Computed values

Task: estimate the hybrid DFT (HSE06) result for OsFeO₄ (space group P-42₁m, no. 113).
Answer: calculated least direct gap 1.57 eV

Task: estimate the DFT (r2SCAN) result for ThC (space group P6₃/mmc, no. 194).
Answer: formation energy -0.37 eV per atom
When ThC (face-centred cubic, Fm-3m) is measured, the formation enthalpy is -123.8 kJ/mol (298 K).